Task: estimate the DFT (PBEsol) result for trigonal GeTaCSn [No. 156].
Answer: E$_{form}$ 0.67 eV per atom

Task: estimate the Stillinger-Weber (force field) result for monoclinic Cd$_5$Zn$_5$S$_2$Te$_8$ [No. 8] (+2% biaxial strain in the (100) plane, other dimensions held).
Answer: energy difference ΔE with respect to the unstrained lattice 8.761 meV atom⁻¹ and mean biaxial stress (tension positive) 2.332 GPa